First-principles data

YLF (LiYF4), hafnium replacing yttrium, 1 in 4 | HSE06 | calculated widest gap near the Fermi level 7.847 eV | calculated gap between filled and empty levels 2.208 eV | net spin moment of the cell 1 μB [measured: undoped LiYF4 (scheelite, I41/a): band gap 10.0 eV]